Simulation summary

| Compound | System | Theory | Remark | Mean H-Ge ICOHP for added H bonded to 1 Ge [eV] | ⟨ICOBI⟩(H–Ge), added H, CN_Ge = 1 |
|---|---|---|---|---|---|
| initially bare Ge(100), with buckled dimers (p(2×2)), after adsorbing 3.1 H per nm² | 1.28 nm² cell | r2SCAN+rVV10 | from a provisional projection | -6.03 | 0.93 |